DFT (r2SCAN) run on Ga5AlN3P3 (Cm), neutral H interstitial, 36-atom cell finished: largest host-atom relaxation distance = 0.111 Å
DFT (PBEsol) run on H2CuSeO5 (P-1), neutral interstitial F atom, 36-atom cell finished: largest host-atom relaxation distance = 0.973 Å
DFT (r2SCAN) run on MnZn3La2Ge4 (P-4m2), neutral Mn interstitial, 30-atom cell finished: largest host-atom relaxation distance = 0.186 Å
DFT (r2SCAN) run on AuSr2 (Pnnm), neutral Sr interstitial, 24-atom cell finished: largest host-atom relaxation distance = 1.030 Å
DFT (r2SCAN) run on Ag12Zn3Ga (P4/mmm), neutral C interstitial, 32-atom cell finished: largest host-atom relaxation distance = 0.232 Å
DFT (r2SCAN) run on NiNa2KO2 (I4/mmm), neutral K vacancy defect, 30-atom cell finished: largest host-atom relaxation distance = 0.221 Å
DFT (r2SCAN) run on BiInMg14 (P-6m2), neutral interstitial He atom, 48-atom cell finished: largest host-atom relaxation distance = 0.313 Å
DFT (r2SCAN) run on ordered Sn0.1875Ge0.1875Si0.625 (Cm), neutral Sn interstitial, 32-atom cell finished: largest host-atom relaxation distance = 2.516 Å
hybrid DFT (HSE06) run on MgZn7O8 (C2/m), neutral O interstitial, 48-atom cell finished: largest host-atom relaxation distance = 0.691 Å
r2SCAN+D3(BJ) run on TaW3S7Te (P3m1), neutral S interstitial, 36-atom cell (remark: doubtful: the cells may differ in a second way, such as a distortion that only some of them made, so their differences needn't come from the stated change) finished: largest host-atom relaxation distance = 1.683 Å
DFT (PBEsol) run on Ge5S2SeTe2 (P1), neutral Ge-on-Se antisite, 50-atom cell finished: largest host-atom relaxation distance = 0.721 Å
DFT (r2SCAN) run on PtPd3Al3Ge (R3), neutral O interstitial, 32-atom cell finished: largest host-atom relaxation distance = 0.434 Å
DFT (r2SCAN) run on MgNa4Si2Se6 (C2), neutral Se vacancy defect (site 1 of 3), 26-atom cell finished: largest host-atom relaxation distance = 0.344 Å
DFT (r2SCAN) run on Sr2Rh3PdGe4 (P-4m2), neutral Ge interstitial, 30-atom cell finished: largest host-atom relaxation distance = 1.203 Å
DFT (r2SCAN) run on Pt2Ge (I4/mmm), neutral interstitial O atom, 24-atom cell finished: largest host-atom relaxation distance = 0.576 Å
DFT (r2SCAN) run on Y8IrZn2 (P-1), neutral Ir interstitial, 33-atom cell finished: largest host-atom relaxation distance = 1.971 Å
DFT (r2SCAN) run on Hf6PtIn2 (P-62m), neutral B interstitial, 27-atom cell finished: largest host-atom relaxation distance = 0.117 Å
DFT (r2SCAN) run on Zn2Hg3CdTe6 (Pm), neutral Hg interstitial, 24-atom cell finished: largest host-atom relaxation distance = 0.610 Å
DFT (r2SCAN) run on Cd6Se5Te (Pmm2), neutral interstitial F atom, 24-atom cell finished: largest host-atom relaxation distance = 0.322 Å
hybrid DFT (HSE06) run on Sn2Pb3S4Se (Imm2), neutral Pb interstitial, 30-atom cell finished: largest host-atom relaxation distance = 1.630 Å
rVV10 run on USb2O6 (C2/m), neutral O vacancy defect (next to 1 Sb), 36-atom cell finished: largest host-atom relaxation distance = 0.359 Å
DFT (PBEsol) run on GaBa2AsP (Pmmn), neutral As interstitial, 30-atom cell finished: largest host-atom relaxation distance = 0.123 Å
DFT (r2SCAN) run on Si3CGe2 (C2221), neutral Si vacancy defect (next to 1 C), 24-atom cell finished: largest host-atom relaxation distance = 0.351 Å
r2SCAN+D3(BJ) run on Sn3ZrS7Se (P3m1), neutral interstitial Li atom, 36-atom cell finished: largest host-atom relaxation distance = 0.242 Å
DFT (r2SCAN) run on Ta2O5 (Cmmm), neutral interstitial C atom, 28-atom cell finished: largest host-atom relaxation distance = 0.661 Å
DFT (PBEsol) run on CoAsS (Pmn21), neutral S interstitial, 24-atom cell finished: largest host-atom relaxation distance = 0.432 Å
DFT (r2SCAN) run on Hf2Ta3NbC6 (P-1), neutral C interstitial, 24-atom cell finished: largest host-atom relaxation distance = 0.331 Å
DFT (r2SCAN) run on ordered CaSe0.8Te0.2 (I4/m), neutral Se interstitial, 30-atom cell finished: largest host-atom relaxation distance = 1.114 Å
DFT (r2SCAN) run on CrMoC (P3m1), neutral Cr interstitial, 27-atom cell finished: largest host-atom relaxation distance = 0.253 Å
DFT (r2SCAN) run on Ni6ZnGa8 (R-3), neutral Ga interstitial, 30-atom cell finished: largest host-atom relaxation distance = 2.399 Å
DFT (PBEsol) run on Sr2TaO4 (I4/mmm), neutral O vacancy (next to 1 Ta), 35-atom cell finished: largest host-atom relaxation distance = 0.214 Å
DFT (r2SCAN) run on CuO (I4/m), neutral interstitial H atom, 32-atom cell finished: largest host-atom relaxation distance = 0.807 Å